Computed values

[PBEsol] SnSi7C5Ge3 in No. 6, +1.5% biaxial strain parallel to (010), zero out-of-plane strain: electronic DOS in a window of about ±0.4 eV centered on the Fermi energy = 0.203 states/eV per atom, E(ε) − E(0) = 5.345 meV/atom, mean in-plane normal stress in the tension-positive convention = 4.129 GPa
[PBE] Ba3TaTi2O9 in No. 123, uniaxial [110] strain of -1%: electronic DOS in a window of about ±0.4 eV centered on the Fermi energy = 0.187 states/eV per atom, spin polarization around the Fermi energy = 17.52 %, E(ε) − E(0) = 1.168 meV/atom, σ (uniaxial, tension positive) = -2.610 GPa
[PBE+D3(BJ)] TiMo3S7Se in No. 156: electronic DOS in a window of about ±0.4 eV centered on the Fermi energy = 0.141 states/eV per atom
[revTPSS] SrLa2Cu2O6 in No. 139: electronic DOS in a window of about ±0.4 eV centered on the Fermi energy = 0.159 states/eV per atom
[r2SCAN] Ta5NbC6 in C2/m: electronic DOS in a window of about ±0.4 eV centered on the Fermi energy = 0.304 states/eV per atom
[PBEsol] Sb10Te3 in No. 166, -3% equibiaxial strain in (0001): electronic DOS in a window of about ±0.4 eV centered on the Fermi energy = 0.252 states/eV per atom, E(ε) − E(0) = 13.07 meV/atom, mean in-plane normal stress in the tension-positive convention = -1.986 GPa
[PBEsol] Ba4ScSbTa2O12 in No. 123, uniaxial [110] strain of -1%: electronic DOS in a window of about ±0.4 eV centered on the Fermi energy = 0.134 states/eV per atom, E(ε) − E(0) = 1.260 meV/atom, σ (uniaxial, tension positive) = -2.845 GPa
[rev-vdW-DF2] MoReSn2S8 in No. 25, uniaxial [001] strain of +0.5%: electronic DOS in a window of about ±0.4 eV centered on the Fermi energy = 0.342 states/eV per atom, E(ε) − E(0) = 0.171 meV/atom, σ (uniaxial, tension positive) = 0.564 GPa